Simulation summary

crystal; space group; system; theory; result
chalcopyrite CdSnAs2(110) surface; -; 8.6 Å thick film; PBEsol; "average nearest-neighbor distance ⟨dNN⟩ 2.598 Å; geometric slab thickness excluding atomic radii 7.331 Å; minimum distance between any two atoms 2.535 Å"
Ti2HfCN2; P3m1; vanadium substituting for Ti (next to 3 C and 3 N), 25% V-doped; r2SCAN; "cell length a 3.094 Å; unit-cell parameter c 7.461 Å; mean distance between the dopant and its 6 nearest neighbours 2.135 Å; relative change in volume per atom -1.686 %"
Hf2GeSiTe2; P-4m2; Ta substituting for Hf, 1 of 8 replaced; r2SCAN; density of states within about 0.4 eV of the Fermi energy 0.217 states/eV per atom
magnesium platinum oxide (Mg2Pt3O8); R-3m; -; PBEsol; formation energy per atom -1.29 eV atom⁻¹